Computed values

WMo2TaN4 (Amm2, orthorhombic) was studied in PET-OMat-S (machine-learned potential), where its K0 equals 359 GPa.
Within r2SCAN+D3(BJ), Sn2Ta2S7Se (P3m1, trigonal) (+1.5% uniaxial deformation along [11-20]) (remark: without LO-TO splitting) is found to have a highest optical phonon frequency at Γ of 383 cm-1.
Within LC-ωPBE+SOC, GeSiO3 (R-3, rhombohedral) is found to have a calculated smallest direct gap of 10.30 eV.
Ga2AlP2Bi (I-4m2, tetragonal) was studied in PBEsol, where its V/N equals 23.6 A^3/atom.